Simulation summary

tetragonal In2NAs (P-4m2) was studied in LDA, where its bulk modulus K equals 88 GPa.

Within SevenNet-0 (machine-learned potential), triclinic barium digermanate (P-1) is found to have a bulk modulus K of 71 GPa.

wurtzite SiGe was studied in revPBE, where its bulk modulus K equals 71 GPa.

cubic Ba2TiMnO6 (Fm-3m) was studied in SevenNet-0 (machine-learned potential) (remark: not the ground state), where its bulk modulus K equals 119 GPa.

monoclinic Mg2Cd3Co3O8 (Pm) was studied in SevenNet-l3i5 (machine-learned potential) (remark: not the ground state), where its bulk modulus K equals 97 GPa.

GaAl2Sb2As (Imm2) was studied in GGA-PBE, where its bulk modulus K equals 52 GPa.

rhombohedral Ti4S7Se (R3m) (at the lattice parameters of Ge4S7Se) was studied in PET-OMAD-S (machine-learned potential), where its bulk modulus K equals 45 GPa.

rhombohedral lithium bismuthate (R-3c) was studied in LDA, where its bulk modulus K equals 117 GPa.

InGa3Al3As7 (Cm) was studied in PET-OMAD-S (machine-learned potential), where its bulk modulus K equals 63 GPa.

rhombohedral Ge3Si11 (R3m) was studied in GGA-PBEsol, where its bulk modulus K equals 85 GPa.

Within Stillinger-Weber (force field), rhombohedral CdHgSTe (R3m) is found to have a bulk modulus K of 51 GPa.

Within SevenNet-0 (machine-learned potential), cubic MgZnSc4O8 (F-43m) is found to have a bulk modulus K of 140 GPa.